We ran r2SCAN+rVV10 on a rhombohedral CdCl₂(0001)/orthorhombic BaTiO₃(100) junction and found that its W_sep is 0.282 J/m2, its closest atomic contact across the interface is 3.03 angstrom and its interface dipole is -0.366 eV.
We ran r2SCAN+rVV10 on Fm-3m SrF2(110) on P4/nmm BaHfN2(001), fit 2 and found that its W_sep is 0.446 J/m2, its closest atomic contact across the interface is 2.89 angstrom and its interface dipole is -0.113 eV.
When P42/mnm SnO2(110) on P63mc CdS(10-10) is calculated with r2SCAN+rVV10, the W_sep is 1.23 J/m2, the closest atomic contact across the interface is 2.18 angstrom and the interface dipole is 1.02 eV.
We ran r2SCAN+rVV10 on a monoclinic LiTa₃O₈(110)/orthorhombic YFeO₃(100) junction and found that its W_sep is 1.33 J/m2, its closest atomic contact across the interface is 1.90 angstrom and its interface dipole is 1.71 eV.